Simulation summary

Compound  System  Theory  Remark  Electron-impact ionization rate coefficient (Maxwellian electrons, kT = 2 eV) [m³/s]  Electron-impact ionization rate coefficient (Maxwellian electrons, kT = 3 eV) [m³/s]  Electron-impact ionization rate coefficient (Maxwellian electrons, kT = 5 eV) [m³/s]  Electron-impact ionization rate coefficient (Maxwellian electrons, kT = 10 eV) [m³/s]
gaseous ZnEt2(PMe3)  name: diethyl(trimethylphosphine)zinc  binary-encounter-Bethe (BEB) theory on Hartree-Fock orbitals with an ωB97M-V threshold  not checked against measurements  9.6e-16  6.3e-15  3.7e-14  1.9e-13